First-principles data

Compound	Symmetry	System	Functional	Median free path (heat carriers) [nm]	Median speed (heat carriers) [km/s]	Median lifetime (heat carriers) [ps]
hexagonal V4Al23	P63/mmc	600 K	r²SCAN	15	4.2	2.5